When YGaSnSi in P4/mmm (+3% biaxial strain in (110), no Poisson relaxation) is calculated with hybrid DFT (HSE06), the computed band-gap energy is 0.00 eV.